Computed values

At the r2SCAN+rVV10 level, a surface O atom (bonded to Si, and to Hf of the adsorbate; 0.1 Å above the adsorbate-free surface's top heavy atom) beside reacted Hf(NEtMe)4 (turned into C12H34HfN4 (with H2 from the slab, on O)) on α-cristobalite SiO2(101) with 4.9 Q³ silanols/nm² (adsorbed at an areal density of 0.61/nm²) (remark: other products may be lower) shows a bond length O-Si of 1.61 Å and a bond length O-Hf (to the adsorbate) of 1.99 Å.